AlGa3Zn2O8 (R-3m) by DFT-r2SCAN => unit-cell parameter a 5.862 Å, unit-cell edge length c 14.24 Å, density ρ 5.817 g cm⁻³, average nearest-neighbor distance ⟨d_NN⟩ 1.947 Å, shortest center-to-vertex distance in the Zn coordination polyhedron 1.959 Å, maximum first-shell bond length around zinc 1.969 Å